Calculated properties

r2SCAN+rVV10 gives monoclinic cesium hexachloroantimonate (CsSbCl$_{6}$) (C2/c) an average Cs Bader charge of 0.89 e, an average Sb Bader charge of 2.36 e and an average Cl Bader charge of -0.54 e.
r2SCAN meta-GGA predicts that CaLaPd5Si2 (P4/mmm) has an average Ca Bader charge of 1.45 e, an average La Bader charge of 1.49 e, an average Pd Bader charge of -0.70 e and an average Si Bader charge of 0.27 e.
r2SCAN+rVV10 predicts that C12H19NO4 (P21) has an average C Bader charge of 0.25 e, an average H Bader charge of 0.16 e, an average O Bader charge of -1.24 e and an average N Bader charge of -1.14 e.
r2SCAN meta-GGA gives orthorhombic BaLa$_{14}$Y (Amm2) an average Ba Bader charge of 0.47 e, an average La Bader charge of -0.03 e and an average Y Bader charge of 0.02 e.